Calculated properties

[HSE06 hybrid DFT] CrMo2Ir6Zn3 in Cmmm: mean atomic volume = 14 Å³ per atom
[MACE-MPA-0 (machine-learned potential)] Br5CdClRbY in P1, no. 1, +1% uniaxial strain along [001]: mean atomic volume = 40 Å³ per atom
[MS-B86bl] ordered Cd0.75Hg0.25S0.75Se0.25 in R3m, no. 160: mean atomic volume = 27 Å³ per atom
[MACE-MPA-0 (machine-learned potential)] Ge2VW3 in P4/mmm, no. 123: mean atomic volume = 15 Å³ per atom
[PET-OMAD-S (machine-learned potential)] Pd2W in Immm, no. 71: mean atomic volume = 15 Å³ per atom
[optB88-vdW] FeSi in Pm-3m: mean atomic volume = 11 Å³ per atom
[PET-OMAD-S (machine-learned potential)] Bi6Ga5In in P3m1, no. 156, -1% biaxial strain in the (0001) plane: mean atomic volume = 32 Å³ per atom
[DFT (PBEsol)] Pd2Si3 in P6_3/mmc, no. 194, +1.2% uniaxial strain along [0001]: mean atomic volume = 16 Å³ per atom